Task: estimate the r2SCAN result for Ra2Sc2O5 (Pbam).
Answer: hole effective mass along the c axis 2.4 m_0, hole mass along the a-axis 4.3 m_0 and hole effective mass along b 17 m_0